First-principles data

pristine Ir(111), ordered monolayer of the amine C4H11N (R-NH2 → RNH2*, R = butyl), molecular coverage 5.24 nm⁻², 1 per periodic cell / optB88-vdW on rev-vdW-DF2 geometries (remark: this kind of calculation missed its lab check; such changes were mostly too negative; noisy by about 0.05 eV) / ΔΦ -3.63 eV
silver (100) surface, bare before adsorption, with 24.1 × 10¹⁴ F atoms/cm² adsorbed, removal of one surface atom as Ag(g), 1.33 nm² slab cell / r²SCAN+rVV10 (remark: not checked against measurements; a rebuilt layer, which a real surface needn't reach; an upper bound) / ΔE_removal at the most favorable site found, with any ligands drawn from the surface 3.75 eV
vapor-phase conversion of Al(CH3)3 and CF3 into Al(CH2)(CH3)2 and CHF3 by an abstraction mechanism / transition-state theory with Eckart tunneling on PBE0-D3(BJ)//ωB97X-D3(BJ) / log10 rate constant (cm3 molecule-1 s-1, 100 °C, high-P limit) -17.0 / log10 rate constant (cm3 molecule-1 s-1, 200 °C, high-P limit) -16.5 / log10 rate constant (cm3 molecule-1 s-1, 300 °C, high-P limit) -16.1 / log10 rate constant (cm3 molecule-1 s-1, 400 °C, high-P limit) -15.8
ScAl (Pm-3m), Bi migration by the vacancy mechanism, starting from Bi on Sc's site and a vacancy of Sc, whose lowest pair has Bi moved to Al's site, rich limits set by the pure elements or spontaneous vacancies, ignoring other compounds / PBEsol on r²SCAN geometries (remark: the same calculation in r2SCAN missed its lab check; the whole cell distorts, so it may depend on the cell's size; may not be converged with the cell's size; an upper bound; diffusion in real samples may be far faster) / diffusion activation energy at the equilibrium vacancy concentration under Sc-rich conditions 2.26 eV / diffusion activation energy at the equilibrium vacancy concentration under Al-rich conditions 1.32 eV